Compound	System	Functional	Remark	Binding energy (positive if bound) relative to interstitial H 6.8 Å into the Si (Fermi level at the VBM of Si0.75Ge0.25) [eV]	Binding energy (positive if bound) relative to interstitial H 6.8 Å into the Si (Fermi level at mid-gap of Si0.75Ge0.25) [eV]	Binding energy (positive if bound) relative to interstitial H 6.8 Å into the Si (Fermi level at the CBM of Si0.75Ge0.25) [eV]
N on Si's site with added H near the interface of pseudomorphic Si0.75Ge0.25 on Si(001)	0.3 Å on the silicon side of interface no. 1	HSE	one site in one model; not checked against measurements	1.68	2.27	1.64